Simulation summary

Calculations on HgZnSSe (R3m) ((0001) plane strained biaxially by -1.5%) with PBE0 yield a calculated band gap E_g of 1.36 eV.